HSE06-D3(BJ)//r²SCAN+rVV10 predicts that the etch step (*O)3Si(OH) + HCl(g) → (*O)2SiCl(OH) + *OH (HCl breaking the Si-O back bond) on amorphous SiO2 surface with 4.1 OH nm⁻² (at a site where one Si atom starts bonded to O at 1.59, O at 1.61, O at 1.64, O at 1.65 Å, 1.45 nm² cell) (remark: r2SCAN+rVV10 missed its lab check on barriers; one patch of a glass that a learned potential made; one site of one small amorphous model; the surface is metastable, as it has a lower form) has an activation barrier (from the adsorbed state) of 1.25 eV, a transition-state energy (relative to the separated reactants) of 0.76 eV and a reverse barrier of 0.22 eV.

r²SCAN+rVV10 gives the etch step (*Si)2(*SiF)SiF + NH3(g) → (*Si)2(*SiF)Si(NH2) + HF(g) (NH3 replacing F) on Si(100)(2×1) with two F atoms per dimer (one on each Si) (1.18 nm² cell) (remark: this method missed its lab check on barriers) an activation barrier (from the adsorbed state) of 0.72 eV, a transition-state energy (relative to the separated reactants) of 0.12 eV, a reverse barrier (from an intermediate) of 0.49 eV and an overall barrier (largest rise from any state to a later one, desorption included) of 1.16 eV.

rev-vdW-DF2//r²SCAN+rVV10 predicts that the etch step (*Si)2GeCl2 → the surface without it + GeCl2(g) (GeCl2 leaving; once the site has reacted with 1 Cl2) on Si0.5Ge0.5(100)(2×1) with one Cl per dimer atom (at a site where one Ge atom starts bonded to Cl at 2.14, Cl at 2.24, Si at 2.37, Si at 2.46 Å, 1.22 nm² cell) (remark: r2SCAN+rVV10 missed its lab check on barriers; a lower path may exist; includes the strain of a crowded layer; one random arrangement of the alloy) has an activation barrier of 1.21 eV and a reverse barrier (from the adsorbed products) of 0.87 eV.

r²SCAN+rVV10 predicts that the reaction BuNH2 → C4H11N* (in which the surface's N-Si bond parts; BuNH2 = butylamine) on a-Si3N4 with an areal density of 4.3 per nm² for NH2 and 4.3 per nm² for NH (1.16 nm² cell) (remark: this method missed its lab check on barriers; its edge-sharing tetrahedra may be unusually reactive; one patch of a glass that a learned potential made; the slab has a lower form) has an activation barrier (from the adsorbed state) of 0.99 eV and a transition-state energy (relative to the separated reactants) of 0.08 eV.